Calculated properties

Calculations on PdS2O7 (I4/m) with HSE06 yield a calculated direct band gap of 2.22 eV and a bandgap calculated with spin–orbit coupling (SOC) of 2.24 eV.
Calculations on MgAlSb (Cm) with r2SCAN+rVV10 yield a magnetic moment of 0.00 μB/atom.
Calculations on K2LiSb3O9 (Pn-3) with HSE06 yield a calculated direct band gap of 4.02 eV.
Calculations on TlRuO3 (R-3) (transition: Néel) with r2SCAN fit to orders, Monte Carlo yield a T_N (fit to magnetic configurations) of 379 K.